Formula & Symmetry & Case & Functional & V/N [Å³ per atom] \\
\hline
InAl2N3 (indium aluminum nitride) & I-4m2 & - & r2SCAN meta-GGA & 12.0 \\
LaAuSe2 & Pnnm & -3% biaxial strain in the (010) plane & DFT (PBEsol) & 26.7 \\
SrZrPb2O7 & C2 & - & vdW-DF3-opt2 & 14.1 \\
intermetallic Li2PdGa & F-43m & - & r2SCAN meta-GGA & 13.8 \\
BaSnSb2O8 & P-3m1 & - & DFT (PBEsol) & 17.8 \\
WRuNi2 & P4/mmm & - & DFT (PBEsol) & 12.4 \\
Na2SnGeTe4 & Fmm2 & - & HSE06 hybrid DFT & 37.4 \\
CdZn3SeTe3 & R3m & external pressure of 2 GPa & SCAN+rVV10 & 27.0 \\